Computed values

(100) HfF$_4$, reaction Hf* + 4 F* + 3 SiH4(g) → Hf vacancy + HfH3F(g) + 3 SiH3F(g) at a top Hf atom (originally bonded to 6 F), cell area 1.52 nm² by r²SCAN+rVV10 (remark: this method missed its lab check on which materials etch) -> overall energy of reaction per atom etched 7.17 eV
(010) YF$_3$, reaction Y* + 3 F* + 3 Ga(NMe2)3(g) → Y vacancy + Y(NMe2)3(g) + 3 GaF(NMe2)2(g) at a top Y atom (originally bonded to 8 F), cell area 1.66 nm² by rev-vdW-DF2//r²SCAN+rVV10 (remark: r2SCAN+rVV10 missed its lab check on which materials etch) -> overall energy of reaction per atom etched 7.76 eV
bare β-Ga2O3(010), reaction Ga* + 3 Htfac(g) → Ga vacancy holding 3 H + Ga(tfac)3(g) (tfac = trifluoroacetylacetonate) at a top Ga atom (originally bonded to 3 O), 1.37 nm² cell by r²SCAN+rVV10 (remark: this method missed its lab check on which materials etch; the surface is metastable, as it has a lower form) -> overall energy of reaction per atom etched -4.19 eV
(100) LiF, reaction Li* + F* + HBr(g) → Li vacancy + LiBr(g) + HF(g) at a top Li atom (originally bonded to 5 F), cell area 1.18 nm² by RPBE//r²SCAN+rVV10 (remark: r2SCAN+rVV10 missed its lab check on which materials etch) -> overall energy of reaction per atom etched 2.83 eV
amorphous form of AlF$_3$, reaction Al* + 3 F* + 3 HBr(g) → Al vacancy + AlBr3(g) + 3 HF(g) at a top Al atom (originally bonded to 5 F), cell area 1.39 nm² by ωB97M-V//r²SCAN+rVV10 (remark: r2SCAN+rVV10 missed its lab check on which materials etch; one site of one small amorphous model) -> overall energy of reaction per atom etched 4.85 eV
LaF3(0001), reaction La* + 3 F* + HNMe2(g) → La vacancy + LaF2(NMe2)(g) + HF(g) at a top La atom (originally bonded to 9 F), 1.33 nm² cell by ωB97M-V//r²SCAN+rVV10 (remark: r2SCAN+rVV10 missed its lab check on which materials etch) -> overall energy of reaction per atom etched 8.03 eV
fluorinated anatase TiO2(101), with 10.3 F per nm², reaction Ti* + 4 F* + Sn(acac)2(g) → Ti vacancy + TiF3(acac)(g) + SnF(acac)(g) at a top Ti atom (originally bonded to 4 O and 2 F), 1.16 nm² cell by rev-vdW-DF2//r²SCAN+rVV10 (remark: r2SCAN+rVV10 missed its lab check on which materials etch) -> overall energy of reaction per atom etched 2.68 eV
ZnF$_2$ in its bulk form (P42/mnm), etch reaction ZnF2(s) + PMe3(g) → ZnF2(PMe3)(g) by RPBE//r²SCAN+rVV10 (remark: only r2SCAN+rVV10 has a lab check's verdict) -> overall energy of reaction per atom etched 0.56 eV
amorphous form of HfF$_4$, reaction Hf* + 4 F* + 2 SiI4(g) → Hf vacancy + HfF2I2(g) + 2 SiFI3(g) at a top Hf atom (originally bonded to 6 F), cell area 1.39 nm² by rev-vdW-DF2//r²SCAN+rVV10 (remark: r2SCAN+rVV10 missed its lab check on which materials etch; one site of one small amorphous model) -> overall energy of reaction per atom etched 1.95 eV
fluorinated α-Al$_2$O$_3$(0001), θ(F) = 15.3 nm⁻², reaction Al* + 3 F* + Si(CH3)3(OCH3)(g) → Al vacancy + AlF2(OCH3)(g) + SiF(CH3)3(g) at a top Al atom (originally bonded to 3 O and 3 F), cell area 1.37 nm² by r²SCAN+rVV10 (remark: this method missed its lab check on which materials etch) -> overall energy of reaction per atom etched 4.79 eV
fluorinated ($\bar{1}$11)-oriented slab of monoclinic HfO$_2$ with 18.3 × 10¹⁴ fluorine atoms per cm², reaction Hf* + 4 F* + CF3COOH(g) → Hf vacancy + HfF3(CF3COO)(g) + HF(g) at a top Hf atom (originally bonded to already come out onto the surface, 6.3 Å from its site, and has 6 F), with surface reconstruction, 1.31 nm² surface cell by r²SCAN+rVV10 (remark: this method missed its lab check on which materials etch; the surface has many rebuilt forms, and lower ones may exist; the surface is metastable, as it has a lower form) -> overall energy of reaction per atom etched 3.09 eV
ScF$_3$ in its bulk form (Pm-3m), etch reaction ScF3(s) + 3 CH4(g) → Sc(CH3)3(g) + 3 HF(g) by HSE06-D3(BJ)//r²SCAN+rVV10 (remark: only r2SCAN+rVV10 has a lab check's verdict) -> overall energy of reaction per atom etched 11.48 eV
clean bixbyite In$_2$O$_3$(111), reaction In* + 3 Hdmae(g) → In vacancy holding 3 H + In(dmae)3(g) (dmae = 2-dimethylaminoethoxide) at a top In atom (originally bonded to 5 O), cell area 1.78 nm² by RPBE//r²SCAN+rVV10 (remark: r2SCAN+rVV10 missed its lab check on which materials etch; the last uptake includes an O atom's return to its site) -> overall energy of reaction per atom etched 0.75 eV
amorphous form of AlOF, reaction Al* + 3 F* + 3 H2(g) → Al vacancy + AlH3(g) + 3 HF(g) at a top Al atom (originally bonded to 4 F and 2 O), with surface reconstruction, 1.39 nm² surface cell by r²SCAN+rVV10 (remark: this method missed its lab check on which materials etch; one site of one small amorphous model) -> overall energy of reaction per atom etched 10.93 eV
CuCl in its bulk form (F-43m), etch reaction CuCl(s) + NH3(g) → Cu(NH2)(g) + HCl(g) by r²SCAN+rVV10 -> overall energy of reaction per atom etched 4.01 eV
(100) crystal plane of beta-phase ZrF$_4$, as a surface, reaction Zr* + 4 F* + Hdmae(g) → Zr vacancy + ZrF3(dmae)(g) + HF(g) (dmae = 2-dimethylaminoethoxide) at a top Zr atom (originally bonded to 6 F), cell area 1.54 nm² by r²SCAN+rVV10 (remark: this method missed its lab check on which materials etch) -> overall energy of reaction per atom etched 3.16 eV
(10$\bar{1}$4) CoCl$_2$, reaction Co* + 2 Cl* + 2 pyridine(g) → Co vacancy + CoCl2(py)2(g) (py = pyridine) at a top Co atom (originally bonded to 5 Cl), cell area 1.49 nm² by RPBE//r²SCAN+rVV10 (remark: not checked against measurements) -> overall energy of reaction per atom etched -0.86 eV
MgO(100) at zero adsorbate coverage, reaction Mg* + 2 CH3OH(g) → Mg vacancy holding 2 H + Mg(OCH3)2(g) at a top Mg atom (originally bonded to 5 O), cell area 1.41 nm² by HSE06-D3(BJ)//r²SCAN+rVV10 (remark: r2SCAN+rVV10 missed its lab check on which materials etch) -> overall energy of reaction per atom etched 3.11 eV
(01$\bar{1}$2) InF$_3$, reaction In* + 3 F* + H2(g) → In vacancy + InHF2(g) + HF(g) at a top In atom (originally bonded to 6 F), cell area 1.17 nm² by HSE06-D3(BJ)//r²SCAN+rVV10 (remark: r2SCAN+rVV10 missed its lab check on which materials etch) -> overall energy of reaction per atom etched 4.78 eV
FeCl$_2$ in its bulk form (C2/m), etch reaction FeCl2(s) + H2(g) → FeHCl(g) + HCl(g) by rev-vdW-DF2//r²SCAN+rVV10 (remark: only r2SCAN+rVV10 has a lab check's verdict) -> overall energy of reaction per atom etched 3.62 eV
NiCl$_2$ in its bulk form (R-3m), etch reaction NiCl2(s) + 2 H2(g) → NiH2(g) + 2 HCl(g) by HSE06-D3(BJ)//r²SCAN+rVV10 (remark: only r2SCAN+rVV10 has a lab check's verdict; another spin state is close in energy) -> overall energy of reaction per atom etched 5.43 eV
Mo bulk (Im-3m), etch reaction Mo(s) + Hhfac(g) → Mo(hfac)(g) + 0.5 H2(g) by RPBE//r²SCAN+rVV10 (remark: only r2SCAN+rVV10 has a lab check's verdict) -> overall energy of reaction per atom etched 3.80 eV
clean (10$\bar{1}$0)-oriented slab of wurtzite ZnO, reaction Zn* + 2 Hacnac(g) → Zn vacancy holding 2 H + Zn(acnac)2(g) (acnac = 4-iminopent-2-en-2-olate) at a top Zn atom (originally bonded to 3 O), cell area 1.34 nm² by rev-vdW-DF2//r²SCAN+rVV10 (remark: r2SCAN+rVV10 missed its lab check on which materials etch) -> overall energy of reaction per atom etched -0.71 eV
(110) MgF$_2$, reaction Mg* + 2 F* + Hhfac(g) → Mg vacancy + MgF(hfac)(g) + HF(g) at a top Mg atom (originally bonded to 5 F), cell area 1.58 nm² by r²SCAN+rVV10 (remark: this method missed its lab check on which materials etch) -> overall energy of reaction per atom etched 5.29 eV
SnO$_2$ in its bulk form (P42/mnm), etch reaction SnO2(s) + 4 HCOOH(g) → Sn(HCOO)4(g) + 2 H2O(g) by rev-vdW-DF2//r²SCAN+rVV10 (remark: only r2SCAN+rVV10 has a lab check's verdict) -> overall energy of reaction per atom etched 0.22 eV
Ru bulk (P63/mmc), etch reaction Ru(s) + 2 HCl(g) + CO(g) → RuCl2(CO)(g) + H2(g) by RPBE//r²SCAN+rVV10 (remark: only r2SCAN+rVV10 has a lab check's verdict; another spin state is close in energy) -> overall energy of reaction per atom etched 0.94 eV
CuCl$_2$ in its bulk form (C2/m), etch reaction CuCl2(s) + 2 NMe3(g) → CuCl2(NMe3)2(g) by r²SCAN+rVV10 -> overall energy of reaction per atom etched -0.48 eV
(100) face of ZnCl$_2$ in the δ phase, reaction Zn* + 2 Cl* + NMe3(g) → Zn vacancy + ZnCl2(NMe3)(g) at a top Zn atom (originally bonded to 4 Cl), cell area 1.82 nm² by ωB97M-V//r²SCAN+rVV10 (remark: not checked against measurements) -> overall energy of reaction per atom etched 1.40 eV
(10$\bar{1}$4) MnCl$_2$, reaction Mn* + 2 Cl* + 2 PMe3(g) → Mn vacancy + MnCl2(PMe3)2(g) at a top Mn atom (originally bonded to 5 Cl), cell area 1.58 nm² by r²SCAN+rVV10 (remark: not checked against measurements) -> overall energy of reaction per atom etched 0.55 eV
fluorinated monoclinic ZrO2(-111), with 18.0 F per nm², reaction Zr* + 4 F* + 4 Si(CH3)3(OCH3)(g) → Zr vacancy + Zr(OCH3)4(g) + 4 SiF(CH3)3(g) at a top Zr atom (originally bonded to already come out onto the surface, 6.4 Å from its site, and has 6 F), in a rebuilt form of the surface, 1.33 nm² cell by r²SCAN+rVV10 (remark: this method missed its lab check on which materials etch; the surface has many rebuilt forms, and lower ones may exist; the surface is metastable, as it has a lower form) -> overall energy of reaction per atom etched 2.28 eV
(110) NiF$_2$, reaction Ni* + 2 F* + SiCl4(g) → Ni vacancy + NiFCl(g) + SiFCl3(g) at a top Ni atom (originally bonded to 5 F), cell area 1.20 nm² by RPBE//r²SCAN+rVV10 (remark: r2SCAN+rVV10 missed its lab check on which materials etch) -> overall energy of reaction per atom etched 1.69 eV
(10$\bar{1}$0) LaCl$_3$, reaction La* + 3 Cl* + 2 CO(g) → La vacancy + LaCl3(CO)2(g) at a top La atom (originally bonded to 8 Cl), cell area 1.96 nm² by ωB97M-V//r²SCAN+rVV10 (remark: not checked against measurements) -> overall energy of reaction per atom etched 4.55 eV